Computed values

Calculations on a vacancy of O next to a vacancy of O in HfO2 (Pca21) with HSE06 yield a metastable (2-/-) charge transition level above the VBM of 5.18 eV, a metastable (2-/-) charge transition level below the CBM of 0.91 eV, a metastable (3-/2-) charge transition level above the VBM of 5.51 eV, a metastable (3-/2-) charge transition level below the CBM of 0.57 eV, a metastable (4-/3-) charge transition level above the VBM of 5.31 eV and a metastable (4-/3-) charge transition level below the CBM of 0.77 eV.